DFT results

| Compound | Case | Theory | Remark | Axial ⁹¹Zr hyperfine coupling b (A∥ = a + 2b) [MHz] |
|---|---|---|---|---|
| monoclinic ZrO2 | (F_O + Cl_O) complex, charge +1, spin 1/2, on the O site with 3 Zr at a mean 2.09 Å and the O site with 3 Zr at a mean 2.09 Å, about C1 symmetry, nucleus: Zr with 5 O at 2.11 to 2.21 Å, 1 F at 2.30 Å and 1 Cl at 2.45 Å, with the most spin | HSE06 | hardly checked against measurements for such a metal; the orbital term is left out, and may be large; the isotropic part lacks core polarization | 13.6 |